DFT results

periclase (MgO), Vac_O–Ti_Mg, charge +1, spin 1/2, about C2v symmetry, nucleus: Ti with 5 O at 2.01 to 2.13 Å, part of the defect and with the most spin
functional: DD-PBE0 on HSE06 geometries
remark: not checked against measurements
C_Q(⁴⁷Ti): 22.8 MHz

rutile TiO2 [P42/mnm], Ru_Ti, charge +2, spin 1, about C2 symmetry, nucleus: Ti with 6 O at 1.89 to 2.13 Å, 3.66 Å from the atom with the most spin, mean of 2 alike
functional: PBEsol on HSE06 geometries
remark: not checked against measurements; the sign means little, as η is near 1
C_Q(⁴⁷Ti): 22.1 MHz

diamond-cubic Ge, Ti_i, at the measured lattice, charge +1, spin 3/2, about Td symmetry, nucleus: Ti with 10 Ge at 2.57 to 2.88 Å, part of the defect and with the most spin
functional: PBEsol on HSE06 geometries
remark: not checked against measurements
C_Q(⁴⁷Ti): 0.00 MHz

bixbyite In2O3 [Ia-3], N on O's site next to Ti on In's site, charge +3, spin 1/2, on the In site with 6 O at a mean 2.19 Å, about C1 symmetry, nucleus: Ti with 5 O at 1.94 to 2.00 Å and 1 N at 1.97 Å, part of the defect, 1.97 Å from the atom with the most spin
functional: hybrid DFT (HSE06)
remark: not checked against measurements
C_Q(⁴⁷Ti): 45.4 MHz
EFG asymmetry parameter η: 0.76

HfSiO4 [I41/amd], Ti on Hf's site next to a vacancy of Si, charge -3, spin 1/2, about Cs symmetry, nucleus: Ti with 6 O at 1.75 to 2.39 Å, part of the defect, 3.73 Å from the atom with the most spin
functional: PBEsol on HSE06 geometries
remark: not checked against measurements
C_Q(⁴⁷Ti): -25.2 MHz

w-AlN, Zr_Al–Ti_Al, charge +1, spin 1/2, about Cs symmetry, nucleus: Ti with 4 N at 1.94 to 2.07 Å, part of the defect and with the most spin
functional: r²SCAN on HSE06 geometries
remark: not checked against measurements
C_Q(⁴⁷Ti): -25.7 MHz

HfZrO4 [Pc], Ti on Hf's site next to Y on Zr's site, polar orthorhombic phase, Hf and Zr in alternate (001) planes, charge 0, spin 1/2, about C1 symmetry, nucleus: Ti with 7 O at 1.93 to 2.29 Å, part of the defect, 2.03 Å from the atom with the most spin
functional: PBEsol on HSE06 geometries
remark: not checked against measurements; a lower, rearranged state exists
C_Q(⁴⁷Ti): 34.2 MHz

HfO2 [Pca21], Ti_Hf–N_O, charge 0, spin 1/2, on the O site with 3 Hf at a mean 2.10 Å, about C1 symmetry, nucleus: Ti with 1 N at 1.94 Å and 6 O at 2.03 to 2.28 Å, part of the defect, 1.94 Å from the atom with the most spin
functional: PBEsol on HSE06 geometries
remark: not checked against measurements; this charge is never the stable one; the electron may be partly the host's own; the sign means little, as η is near 1
C_Q(⁴⁷Ti): 31.3 MHz